With SevenNet-l3i5 (machine-learned potential), we obtain for W$_2$TaHfC$_4$ in Cmmm, No. 65 a formation energy of -0.3 eV per atom.
With vdW-DF-cx, we obtain for Pt$_2$NbS$_2$Se$_4$ in P3m1, No. 156 a formation energy of -0.6 eV per atom.
Calculations on P2S2Se in Immm with PET-OMat-S (machine-learned potential) yield a formation energy of 0.1 eV per atom.
With PET-MAD-S 1.6 (machine-learned potential), we obtain for AlRuMo$_6$ in Pm-3, No. 200 a formation energy of -0.1 eV per atom.
Calculations on SnLaNaO$_4$ in P4/nmm, No. 129 with DFT-r2SCAN yield a formation energy of -2.5 eV per atom.
Calculations on Cs2AuGaH6 in Cm with rev-vdW-DF2 (remark: doubtful: it includes the strain energy of another functional's geometry) yield a formation energy of -0.2 eV per atom.
With DFT-PBEsol, we obtain for Cd$_2$Sr$_2$SiGe in P4mm, No. 99 a formation energy of -0.4 eV per atom.
Calculations on PbCdSSe in P-6m2, No. 187 with PET-MAD-S 1.6 (machine-learned potential) yield a formation energy of -0.6 eV per atom.